Calculated properties

With r²SCAN, we obtain for BeNaAgSiSe$_{4}$ [I$\bar{4}$] (remark: doubtful: the cell and its end members may not have kept one structure) an excess enthalpy over a mechanical mixture of I$\bar{4}$ BeAg$_{2}$SiSe$_{4}$ and I$\bar{4}$ BeNa$_{2}$SiSe$_{4}$ of 21.65 meV per atom.